Compound; Symmetry; Functional; Remark; Total energy with respect to the I-42m-ordered phase [meV/atom]
tetragonal LaBiAl2O6; P4/nbm, tetragonal; LDA; doubtful: it includes the strain energy of another functional's geometry; 4.029